orthorhombic Fe3MnB (Cmcm, No. 63) / r2SCAN / atomic volume: 10.6 Å³ per atom